| Crystal | Symmetry | Case | Functional | Result |
|---|---|---|---|---|
| NbSiO4 | I41/amd | temperature: 300 | Boltzmann equation in r²SCAN | mean width of the phonons, as a share of their frequency, at 300 K by the Boltzmann equation in r2SCAN 1.05 %; share of the lattice thermal conductivity that is tunnelling between modes at 300 K by the Boltzmann equation in r2SCAN 2.05 % |
| rubidium tellurite | No. 147 | temperature: 300 | Boltzmann equation in r²SCAN | mean width of the phonons, as a share of their frequency, at 300 K by the Boltzmann equation in r2SCAN 18.20 % |
| CsGeSb | No. 62 | temperature: 300 | Boltzmann equation in r²SCAN | mean width of the phonons, as a share of their frequency, at 300 K by the Boltzmann equation in r2SCAN 9.88 % |
| Tl₂Pd₅Se₆ | No. 136 | temperature: 300 | Boltzmann equation in r²SCAN | mean width of the phonons, as a share of their frequency, at 300 K by the Boltzmann equation in r2SCAN 2.06 %; share of the lattice thermal conductivity that is tunnelling between modes at 300 K by the Boltzmann equation in r2SCAN 15.05 % |
| SbAsTe₃ | No. 160 | temperature: 300 | Boltzmann equation in r²SCAN+rVV10 | mean width of the phonons, as a share of their frequency, at 300 K by the Boltzmann equation in r2SCAN 11.20 % |
| lanthanum chromite | No. 62 | temperature: 300 | Boltzmann equation in r²SCAN | mean width of the phonons, as a share of their frequency, at 300 K by the Boltzmann equation in r2SCAN 2.00 %; share of the lattice thermal conductivity that is tunnelling between modes at 300 K by the Boltzmann equation in r2SCAN 7.00 % |
| Gd2YH3O3 | Imm2 | temperature: 300 | Boltzmann equation in r²SCAN | mean width of the phonons, as a share of their frequency, at 300 K by the Boltzmann equation in r2SCAN 1.31 %; share of the lattice thermal conductivity that is tunnelling between modes at 300 K by the Boltzmann equation in r2SCAN 1.12 % |
| rhombohedral copper scandium oxide | - | temperature: 300 | Boltzmann equation in r²SCAN | mean width of the phonons, as a share of their frequency, at 300 K by the Boltzmann equation in r2SCAN 1.51 %; share of the lattice thermal conductivity that is tunnelling between modes at 300 K by the Boltzmann equation in r2SCAN 0.65 % |
| CsAlSi₇Te₁₂ | No. 1 | temperature: 300 | Boltzmann equation in r²SCAN | mean width of the phonons, as a share of their frequency, at 300 K by the Boltzmann equation in r2SCAN 8.34 % |
| Mg₂Mn₃Mo₅N₁₀ | No. 160 | temperature: 300 | Boltzmann equation in r²SCAN | mean width of the phonons, as a share of their frequency, at 300 K by the Boltzmann equation in r2SCAN 1.08 %; share of the lattice thermal conductivity that is tunnelling between modes at 300 K by the Boltzmann equation in r2SCAN 1.38 % |
| Ba₂Se₇O₁₆ | No. 1 | temperature: 300 | Boltzmann equation in r²SCAN | mean width of the phonons, as a share of their frequency, at 300 K by the Boltzmann equation in r2SCAN 10.18 % |
| rhenium tetrafluoride | No. 139 | temperature: 300 | Boltzmann equation in r²SCAN+rVV10 | mean width of the phonons, as a share of their frequency, at 300 K by the Boltzmann equation in r2SCAN 2.46 %; share of the lattice thermal conductivity that is tunnelling between modes at 300 K by the Boltzmann equation in r2SCAN 4.35 % |